Calculated properties

Crystal	Symmetry	Case	Theory	Remark	Result
ordered Hf₀.₅Zr₀.₅O₂	Pc	complex of an yttrium substitutional on zirconium and an yttrium substitutional on zirconium, polar orthorhombic phase, Hf and Zr in alternate (001) planes, charge -1, spin 1/2, about C1 symmetry, nucleus: O with 2 Hf at 2.05 to 2.25 Å and 1 Zr at 2.18 Å, 2.38 Å from the atom with the most spin	HSE06	this charge is never the stable one	principal ¹⁷O hyperfine value (smallest in size) 3.10 MHz; principal ¹⁷O hyperfine value (middle in size) 3.81 MHz; principal ¹⁷O hyperfine value (largest in size) -112 MHz; core-polarization part of the isotropic ¹⁷O hyperfine coupling 32.9 MHz
gaseous LuI2	-	name: lutetium diiodide	binary-encounter-Bethe (BEB) theory on G0W0 levels//ωB97X-D3(BJ)	not checked against measurements	total electron-impact ionization cross section at 50 eV 15.9 Å²; total electron-impact ionization cross section at 70 eV 15.7 Å²; total electron-impact ionization cross section at 100 eV 14.5 Å²; total electron-impact ionization cross section at 200 eV 11.0 Å²; total electron-impact ionization cross section at 500 eV 6.58 Å²; total electron-impact ionization cross section at 1000 eV 4.18 Å²
amorphous Ga₂O₃ (a-Ga₂O₃)	-	Ga atom (bonded to 4 O; 2.50 Å from the defect) at interstitial H (charge +1; as a hydroxyl; nearest metals Ga at 2.5 Å, Ga at 2.5 Å, Ga at 2.7 Å, Ga at 2.9 Å and Ga at 3.1 Å)	r2SCAN	not checked against measurements; a learned potential made the glass; without the cell's charged background, about 0.2 eV higher per unit of positive charge; with the core hole its sign may differ	initial-state Ga 1s binding-energy shift (relative to its element's mean in the defect-free film) 0.61 eV; initial-state Ga 1s binding-energy shift (relative to the same atom without the defect) 0.43 eV
sapphire (Al₂O₃)	-	complex of a germanium substitutional on aluminum and an oxygen vacancy, total magnetic moment 0 μB for q = +3 and 1 μB for q = +2, metastable configuration at q = +2	r2SCAN	one charge is never the lowest (negative U); the pair isn't bound at some charges; such values missed their lab check	emission width at 0 K (electron capture at charge +3) 0.73 eV
gas-phase abstraction Ta((CH3)3CN)(N(CH3)2)3 + CH3 → Ta(CH3C(CH2)(CH3)N)(N(CH3)2)3 + CH4	-	-	r²SCAN-D4//ωB97X-D3(BJ)	the same calculation in ωB97M-V missed its lab check on activation energies	activation enthalpy at 298 K (from separated reactants, doublet path) 39.3 kJ/mol
CMo	P6̄m2	vacancy-mediated migration of iridium, substituting for Mo, as a complex with a vacant Mo site	r2SCAN	-	Bader charge of Ir (in the lowest state) 0.36 e; magnetic moment of Ir (in the lowest state) 0 μB; relaxation volume (in the lowest state) -3.2 Å³; shortest Ir-C distance (in the lowest state) 2.18 Å
clean (110) surface of molybdenum	-	band of the symmetric W-F stretch of F bonded to Mo and W (one mode per cell) at the reacting site before the step WF4* → WF3* + F* (earlier: WF6 dissociates at its bond to F, then the fragment gives F to the face), cell covering 1.1 square nanometres	PBEsol	such values missed their lab check in r2SCAN+rVV10	harmonic wavenumber 515 cm-1
substitutionally doped 2H-WSe₂ (P63/mmc, O on Se, site fraction 6.25%, N_O = 2.0×10²¹ cm⁻³)	-	layered bulk crystal, periodic neutral dopants, pristine r2SCAN+rVV10 cell, no SOC	HSE06 on r²SCAN+rVV10 geometries	not checked against measurements; other states lie between the host-like edges	theoretical gap between the doped cell's filled and empty bands (at the sampled k-points) 1.211 eV
pre-reaction complex of the gas-phase ligand exchange IrF₆ + Ga(CH₃)₃ → Ir(CH₃)F₅ + Ga(CH₃)₂F	-	on the quartet potential energy surface	ωB97X-D3(BJ)	-	entropy at 298 K and 1 bar relative to the separated reactants -121.5 J/(mol K); total Hirshfeld charge on the first reactant's atoms -0.49 e; net spin population on the first reactant's atoms 2.01
a shorted capacitor of wurtzite Al0.67Sc0.33N (0001) between Pt(111) electrodes	-	8 cation planes thick, ordered alloy with zigzag chains of the rarer cation, fcc Pt strained to fit the film, single domain, with In in place of all the outermost cations at its top interface, polarized toward the top interface	LDA on r²SCAN+rVV10 geometries	not checked against measurements; a band edge is near the Fermi level in r2SCAN+rVV10, so carriers may spill into the film	shift of the top interface's electron barrier from the stoichiometric interface's 1.01 eV
Cl/SiO₂(101) (α-cristobalite, Cl coverage 4.9 nm⁻²)	-	recoil ejection of SiCl from the surface, one run with SiCl recoiling as a unit at an initial 39.05 eV along the outward normal, bound to the surface by 3 Si–O bonds, its Si starting 1.88 Å below the uppermost atom, 1.63 nm² supercell at 0 K	r²SCAN molecular dynamics	-	gain in potential energy (at 40.3 fs) 18.14 eV; gain in potential energy (at 47.53 fs) 19.48 eV; gain in potential energy (at 53.98 fs) 20.46 eV; gain in potential energy (at 61.74 fs) 21.12 eV; gain in potential energy (at 68.58 fs) 21.37 eV
RuOF₄ + H₂O₂ → RuO(OOH)F₃ + HF (gas-phase protonolysis)	-	-	PW6B95-D3(BJ)//ωB97X-D3(BJ)	the same calculation in ωB97M-V missed its lab check on transition metals' reaction enthalpies	reaction enthalpy at 298 K -65.7 kJ/mol